DFT results

crystal; symmetry; case; method; remark; result
Ag3Ge; Pm-3m; -; PET-OMAD-S (machine-learned potential); -; volume 16.8 Å³/atom
Pb2SiO4 (lead orthosilicate); I4/mmm; -; HSE06; -; lowest optical phonon at the zone centre (negative if imaginary) -102.4 cm⁻¹
Al2Pd3Zn; P4/mmm; constrained to the Mg2Pd3Zn lattice; r²SCAN; -; lowest optical phonon at the zone centre (negative if imaginary) 69.66 cm⁻¹
KMg4P3; P4/mmm; -; PET-MAD-S 1.6+D3(BJ) (machine-learned potential); -; "elastic constant C44 5.39 GPa; Poisson's ratio (Hill average) 0.266"
ZrGa2Ge; P4/mmm; -; MS-B86bl; -; formation energy -0.43 eV/atom
Sc2Ru3Ga; Cmmm; constrained to the Sc2Ru3Sn lattice; r²SCAN; -; "mean distance to the nearest neighbour 2.713 Å; mean distance from the Ga site to its 8 nearest neighbours 2.726 Å"
LiAgGeO3; P2_12_12_1; -; GGA-PBEsol; -; bulk modulus 74 GPa
AgBi3Se6; P-1; -; HSE03; -; density of states within about 0.2 eV of the Fermi level 0.215 states/eV per atom
Sc3InGa2N6; P3m1; -; PET-OMAD-S (machine-learned potential); -; lowest optical phonon at the zone centre (negative if imaginary) 43.06 cm⁻¹
Zr2MnCo6Sn3; Immm; -; PBEsol+DMFT; -; "largest lasting moment of a d shell in the paramagnet 3.677 μB; largest instantaneous moment of a d shell 3.808 μB"
Ba3B2Ti3O12; P-62m; under biaxial strain of -0.8% in the (0001) plane; HISS; -; calculated smallest direct gap 4.964 eV
TiSiC2; R3m; -1% uniaxial strain along [0001]; GGA-PBEsol; -; volume 11.5 Å³/atom
LaMnFeGe2; I-4m2; -; PBEsol+DMFT; -; calculated band gap 0.00 eV
MgZnIn; F-43m; constrained to the MgAuIn lattice; GGA-PBEsol; without LO-TO splitting; highest zone-center phonon frequency 193 cm-1
SrInAlGe2; P3m1; -; GGA-PBEsol; -; bulk modulus 52 GPa
BaLa2O4; Fd-3m; -; GGA-PBEsol; -; static dielectric constant 18.5
Cs2Pt3Se4; Fmmm; -; r²SCAN; -; calculated band gap 1.52 eV
CdPbGeO4; Pmc2_1; under biaxial strain of +1.6% in the (100) plane, other dimensions fixed; r²SCAN; -; "mean distance to the nearest neighbour 2.104 Å; shortest distance from Ge to its first shell of neighbours 1.902 Å; longest distance from Ge to its first shell of neighbours 2.016 Å"
BaAuZn2Si; I4mm; -; PET-OMat-S (machine-learned potential); -; bulk modulus 58 GPa
WMoPt4; P4/mmm; +1.6% uniaxial deformation along [001]; LDA; doubtful; energy relative to the unstrained cell 3.751 meV/atom
Au2InSn7; P1; -; GGA-PBEsol; doubtful; energy of mixing from AuSn4 and AuIn4 in the Ccce structure -4.809 meV/atom
Ti2MoWGe4Si4; C222; -; TPSS; -; density of states within about 0.4 eV of the Fermi level 0.369 states/eV per atom
Ga4NAs2P; P3m1; -; SCAN+rVV10; -; density of states within about 0.2 eV of the Fermi level 0.063 states/eV per atom
CsCuCdTe2; Cmme; -; GGA-PBEsol; -; "transverse speed of sound in a polycrystal 1.156 km/s; elastic Debye temperature 119.2 K"
RbPBr6; C2/m; +1.5% biaxial strain in the (001) plane; HSE06; -; calculated band gap 1.57 eV
TaPd2Ni; P4/mmm; under biaxial strain of -2.4% in the (001) plane; r2SCAN+rVV10; -; volume 13.8 Å³/atom
MnPt5; Cmmm; -; rev-vdW-DF2; -; "density of states within about 0.2 eV of the Fermi level 1.062 states/eV per atom; spin polarisation near the Fermi level 20.15 %; largest spin moment on one atom 3.718 μB"
Ba2ZnWO6; Fm-3m; +3.6% biaxial strain in the (110) plane, other dimensions held; GGA-PBEsol; -; lowest optical phonon at the zone centre (negative if imaginary) 30.50 cm⁻¹
BaSrC2O6; Pm; -; B3PW91; -; calculated band gap 6.70 eV
Rb4BeP2; R-3m; -; r²SCAN; -; "lowest optical phonon at the zone centre (negative if imaginary) 40.61 cm⁻¹; mean lattice thermal conductivity at 300 K 0.912 W/(m K); lattice thermal conductivity across the c axis at 300 K 0.935 W/(m K); lattice thermal conductivity along the c axis at 300 K 0.868 W/(m K); mean lattice thermal conductivity at 300 K with a single isotope of each element 0.914 W/(m K)"
BaSrCuO2Se; I4/mmm; under biaxial strain of +1.5% in the (001) plane; r²SCAN; -; "lattice constant a 5.699 Å; lattice constant c 14.37 Å; density 5.685 g/cm³; mean distance to the nearest neighbour 2.455 Å; shortest distance from Ba to its first shell of neighbours 2.720 Å; longest distance from Ba to its first shell of neighbours 2.720 Å"
NaBaAgSnTeS3; P1; -; GGA-PBEsol; -; bulk modulus 29 GPa